Calculated properties

Task: estimate the PBEsol result for ordered Hf₀.₂₅Zr₀.₇₅O₂ (space group Pm) (biaxial ε∥ = -2.4%, (001) plane).
Answer: longest distance from Zr to its first shell of neighbours 2.197 Å and strain normal to the (001) plane 2.156 %